{"compound": "Zr₂S₂TeSe", "space_group": "P3m1", "method": "PBE+D3(BJ)", "remark": "doubtful", "lattice constant c [angstrom]": 24.16}